Computed values

| formula | space group | case | functional | result | lab value |
|---|---|---|---|---|---|
| LiBaSeH | P4/nmm, #129 | - | MACE-MPA-0 (machine-learned potential) | lowest zone-center optical phonon frequency (negative if imaginary) -271.7 1/cm | - |
| Ni₅Al₃ | Cmmm, #65 | +2% biaxial strain in the (010) plane | DFT-PBEsol | lowest zone-center optical phonon frequency (negative if imaginary) 116.1 1/cm | - |
| HgZn₅S₄Te₂ | R3, #146 | - | DFT-r2SCAN | lowest zone-center optical phonon frequency (negative if imaginary) 40.44 1/cm | - |
| ordered Sr₀.₅Ca₀.₅Br | R3̄m, #166 | +3% uniaxial strain along [1-100] | vdW-DF2 | lowest zone-center optical phonon frequency (negative if imaginary) 33.83 1/cm | - |
| CMo2 | P-3m1 | +1.5% biaxial strain in the (10-10) plane | DFT-HSE06 | lowest zone-center optical phonon frequency (negative if imaginary) 187.6 1/cm | - |
| Si | Pbam, #55 | - | DFT-PBEsol | lowest zone-center optical phonon frequency (negative if imaginary) 88.84 1/cm; average lattice thermal conductivity at 300 K 49.00 W/(m K); directionally averaged lattice thermal conductivity at 300 K without isotope scattering 50.35 W/(m K) | Si (diamond cubic, Fd-3m): thermal conductivity 150 W/(m K) (300 K) |
| VMo2W3 | P4/mmm | on the lattice of VNb2W3 | DFT-PBEsol | lowest zone-center optical phonon frequency (negative if imaginary) 87.98 1/cm | - |
| TiTeH₂ | R3̄m, #166 | - | r2SCAN+rVV10 | lowest zone-center optical phonon frequency (negative if imaginary) 49.57 1/cm | - |
| 33R-SiC | - | +3% biaxial strain in the (0001) plane | DFT-r2SCAN | lowest zone-center optical phonon frequency (negative if imaginary) 85.63 1/cm; average ε∞ 6.770; direction-averaged n(0) 2.602; optical birefringence (extraordinary minus ordinary) -0.014 | unstrained SiC (phase not stated): electronic permittivity 6.7 (approximate), size of the birefringence 0.043 (visible); unstrained SiC (α, 6H, P63mc): refractive index 2.67 |
| Ba₂LuAsO₆ | Fm3̄m, #225 | - | DFT-r2SCAN | lowest zone-center optical phonon frequency (negative if imaginary) 127.2 1/cm; average lattice thermal conductivity at 300 K 8.750 W/(m K); directionally averaged lattice thermal conductivity at 300 K without isotope scattering 8.780 W/(m K) | - |
| ordered MoSi₀.₇₅Ge₀.₂₅ | C2/m, #12 | - | PET-MAD-S 1.6 (machine-learned potential) | lowest zone-center optical phonon frequency (negative if imaginary) 108.3 1/cm | - |
| CaPdNiP2 | I-4m2 | - | DFT-PBEsol | lowest zone-center optical phonon frequency (negative if imaginary) 113.3 1/cm; phonon-limited in-plane resistivity ρab at 300 K 23.95 micro-ohm cm; phonon-limited resistivity along the c axis at 300 K 10.36 micro-ohm cm; electron-phonon interaction constant lambda 0.349; electron MFP at 300 K 8.241 nm | - |
| Ca₄MgTe₅ | Immm, #71 | - | DFT-PBEsol | lowest zone-center optical phonon frequency (negative if imaginary) 51.02 1/cm; average ε∞ 7.243; direction-averaged n(0) 2.691 | - |
| Hf₂ZrN | Cmmm, #65 | - | DFT-r2SCAN | lowest zone-center optical phonon frequency (negative if imaginary) 119.9 1/cm | - |
| Ag2Al2STeSe2 | C2 | - | DFT-r2SCAN | lowest zone-center optical phonon frequency (negative if imaginary) 29.40 1/cm; average ε∞ 6.293; direction-averaged n(0) 2.509 | - |
| W₂MoS₆ | Cm, #8 | +2.4% biaxial strain in the (001) plane, other dimensions held | rVV10 | lowest zone-center optical phonon frequency (negative if imaginary) 103.1 1/cm | - |
| ZnGa2SiO6 | P-3m1 | - | r2SCAN+D3(BJ) | lowest zone-center optical phonon frequency (negative if imaginary) 43.49 1/cm | - |
| AgBiF4 | I41/amd | +2.4% biaxial strain in the (001) plane, other dimensions held | DFT-r2SCAN | lowest zone-center optical phonon frequency (negative if imaginary) -48.01 1/cm | - |
| GeSSe | I2₁2₁2₁, #24 | - | DFT-r2SCAN | lowest zone-center optical phonon frequency (negative if imaginary) 58.04 1/cm; average lattice thermal conductivity at 300 K 4.497 W/(m K); directionally averaged lattice thermal conductivity at 300 K without isotope scattering 4.647 W/(m K) | - |
| Al₂CS | P4̄m2, #115 | - | DFT-PBEsol | lowest zone-center optical phonon frequency (negative if imaginary) 219.6 1/cm | - |
| rutile VO₂ | P4₂/mnm, #136 | - | HSE12s | lowest zone-center optical phonon frequency (negative if imaginary) -123.8 1/cm | - |
| ordered Sn₀.₅Ge₀.₅S₀.₂₅Se₀.₇₅ | Pm, #6 | +2% biaxial strain in the (001) plane | rVV10 | lowest zone-center optical phonon frequency (negative if imaginary) 27.75 1/cm | - |
| W₂Pt | I4/mcm, #140 | on the lattice of W2Co | EAM (force field) | lowest zone-center optical phonon frequency (negative if imaginary) 75.77 1/cm | - |
| Ta₅Rh | P4/mmm, #123 | +2% biaxial strain in the (001) plane, other dimensions held | PET-OMat-S (machine-learned potential) | lowest zone-center optical phonon frequency (negative if imaginary) 59.67 1/cm | - |